First-principles data

## BeZn₂Hg₂Te₅ (Pm)
HSE06 results
calculated band gap: 1.27 eV

## (101) Ta₄PtNi surface (P4/mcc), 5.9 Å thick
PBEsol results
calculated band gap: 0.00 eV

## Ti2Mo2N3 (I4/mmm)
HSE06 results
calculated band gap: 0.00 eV

## (110) Sr₂AuSb surface (Fm3̄m), 11.0 Å thick
HSE06 results
calculated band gap: 0.67 eV

## CuCd₂GaSe₄ (Fmm2)
HSE06 results
calculated band gap: 1.34 eV

## K₂In₂IBr₅ (P1)
LDA results
calculated band gap: 1.34 eV

## NbW₃Co₄Ge₄ (Pm)
HSE06 results
calculated band gap: 0.00 eV

## Ba₂SrIn₂P₄ (C2/m)
PBEsol results
calculated band gap: 0.31 eV

## VMoO5 (Cm), (010) surface, 5.6 Å film
PBEsol+DMFT results
calculated band gap: 0.00 eV
lab value: bulk VMoO5 (P4/n): optical gap = 0.9 eV (direct allowed extrapolation, lower of two edges, photoacoustic spectroscopy)

## (001) Co₂PtNi₈ surface (C2/m), 10.7 Å thick
HISS results
calculated band gap: 0.00 eV

## Pd₂SiGeSe₆ (Cm)
r2SCANh results
calculated band gap: 1.65 eV

## (110) ThCl₄ surface (I4₁/a), 9.1 Å thick
r²SCAN results
calculated band gap: 4.39 eV